Computed values

Formula; Space group; System; Theory; Remark; Log10 of the vacancies per host atom needed to trap half of the H (100 °C); Log10 of the vacancies per host atom needed to trap half of the H (400 °C); Log10 of the vacancies per host atom needed to trap half of the H (800 °C)
HfB2; P6/mmm, no. 191; one H atom captured by the Hf monovacancy; PBEsol on rescaled r²SCAN geometries; not checked against measurements; -18.7; -10.8; -7.2